When a Zn atom (neighbours O at 2.05, 2.06, 2.07, 2.08 and 2.17 Å; nearest metal Ga at 2.82 Å; 3.05 Å from the defect) at an O vacancy with one H 3.6 Å away (charge 0; as H on metal; the missing O was bonded to 1 In, 2 Ga and 1 Zn; the metals nearest to the vacant site are Ga at 1.8 Å, Zn at 2.7 Å, Ga at 3.0 Å, Ga at 3.4 Å and Ga at 3.7 Å) in low-density amorphous InGaZnO4 (4.75 g/cm³) is calculated with LAK on r²SCAN geometries (remark: not checked against measurements; a learned potential made the glass; the isotropic part lacks core polarization; this form is never the stable one in HSE06), the zinc-67 isotropic hyperfine constant is 8.5 MHz, the principal value of A(⁶⁷Zn) with the smallest magnitude is 7.8 MHz, the intermediate-magnitude ⁶⁷Zn A-tensor principal component is 8.3 MHz and the largest-magnitude principal value of the ⁶⁷Zn hyperfine tensor is 9.5 MHz.

When a Zn atom (neighbours O at 1.94, 1.95 and 1.97 Å; H at 1.79 Å; nearest metal Zn at 3.04 Å; 1.79 Å from the defect) at an O vacancy holding one H (charge 0; as H on metal; the missing O was bonded to 1 Ga and 3 Zn; nearest metals Zn at 1.6 Å, Ga at 1.9 Å, Zn at 2.3 Å, Zn at 2.3 Å and Ga at 3.2 Å) in amorphous Ga-Zn oxide (Ga:Zn = 1:5) is calculated with LAK on r²SCAN geometries (remark: not checked against measurements; a learned potential made the glass; it may ionize in a larger cell; the isotropic part lacks core polarization; this form is never the stable one in HSE06), the zinc-67 isotropic hyperfine constant is 31.2 MHz, the principal value of A(⁶⁷Zn) with the smallest magnitude is 27.0 MHz, the intermediate-magnitude ⁶⁷Zn A-tensor principal component is 28.5 MHz and the largest-magnitude principal value of the ⁶⁷Zn hyperfine tensor is 38.2 MHz.

We ran LAK on r²SCAN geometries on a Zn atom (neighbours O at 1.87, 1.91 and 2.06 Å; nearest metal Ga at 2.66 Å; 1.68 Å from the defect) at an O vacancy with one H 3.4 Å away (charge 0; as H on metal; the missing O was bonded to 1 Ga and 3 Zn; the metals nearest to the vacant site are Zn at 1.7 Å, Ga at 1.8 Å, Zn at 2.0 Å, In at 3.2 Å and Ga at 3.5 Å) in a-InGaZnO (In:Ga:Zn = 3:2:1) (remark: not checked against measurements; a learned potential made the glass; the isotropic part lacks core polarization; this form is never the stable one in HSE06) and found that its zinc-67 isotropic hyperfine constant is 142 MHz, its principal value of A(⁶⁷Zn) with the smallest magnitude is 128 MHz, its intermediate-magnitude ⁶⁷Zn A-tensor principal component is 134 MHz and its largest-magnitude principal value of the ⁶⁷Zn hyperfine tensor is 163 MHz.